Simulation summary

bare GaAs(110), reaction PH3(g) → PH2* + H* (dissociative adsorption; PH2 goes to the Al atom and H to the As atom) at two bonded surface atoms (bare Al and bare As), cell cross-section 1.35 nm² parallel to the surface by r2SCAN+rVV10 -> length of the new P-Al bond in the product 2.34 Å, length of the new H-As bond in the product 1.51 Å